DFT results

| Formula | Symmetry | Functional | Result |
|---|---|---|---|
| TiAgGa | P4/nmm | DFT (r2SCAN) | c-axis resistivity scaling figure of merit (ρ_0λ) 20.82 10⁻¹⁶ Ω m² |
| Zr5Te | C2/m | BLYP | calculated band gap 0.00 eV |